First-principles data

LiNaTeF6 [#102] was studied in r2SCAN shifted to the HSE06 gap, where its static index of refraction (electronic only) equals 1.62, its ion-clamped dielectric constant equals 2.62, its refractive index at 589 nm equals 1.65, its birefringence Δn at long wavelengths equals 0.027, its birefringence at 589 nm equals 0.022 and its reciprocal dispersive power equals 28.